At the optB88-vdW//r2SCAN+rVV10 level, the reaction Hf(NMe2)4 → HfC8H24N4(H)* (in which the surface's O-H bond parts, with what it took from the surface in brackets; Hf(NMe2)4 = tetrakis(dimethylamido)hafnium) at a full inhibitor layer of butanoic acid (bound by nPrCOOH + OH* → C4H7O2* + H2O; 5.0 per nm²), less one molecule per cell, on a-HfO$_{2}$ with an OH site density of 6.7 sites/nm² (1.19 nm² cell) (remark: not checked against measurements; one patch of a glass that a learned potential made) shows an E$_{TS}$ relative to the separated reactants of -0.09 eV and an activation energy E$_{a}$ referenced to the adsorbed state of 1.05 eV.
At the transition-state theory on optB88-vdW//r2SCAN+rVV10 level, the reaction Mo(CO)6 → Mo(CO)5* + CO at a full inhibitor layer of octylphosphonic acid (bound by OctPO3H2 + OH* → PC8H18O3* + H2O; 4.1 per nm²), less one molecule per cell, on a-SiO$_{2}$ with an OH site density of 4.1 sites/nm² (1.45 nm² cell, gas at 10 Pa) (remark: not checked against measurements; an unconfirmed saddle; one patch of a glass that a learned potential made; the reference layer relaxed to a lower form; the slab has a lower form; with estimated vibrations) shows a log10 of the rate constant from the adsorbed state in s⁻¹ at 250 °C of -6.7.